Calculated properties

tetragonal Cu4NiS4 [I-42m, no. 121] was studied in r²SCAN, where its shear modulus equals 31 GPa and its Young's modulus equals 83 GPa.
orthorhombic Nd2Co3Al9 [Cmcm, no. 63] was studied in GGA-PBEsol, where its shear modulus equals 76 GPa and its Young's modulus equals 187 GPa.